Calculated properties

With r2SCAN, we obtain for a (110) slab of Sr2TmReO6 [Fm-3m] (terminated by 2 O over Sr2TmReO2) an out-of-plane displacement of outer oxygen atoms (positive away from the slab centre) of -0.25 angstrom. With r2SCAN, we obtain for the (101) surface of L10 FePd [P4/mmm] (ending in FePd over FePd) an out-of-plane displacement of outer palladium atoms (positive away from the slab centre) of 0.01 angstrom and an out-of-plane displacement of outer iron atoms (positive away from the slab centre) of -0.12 angstrom.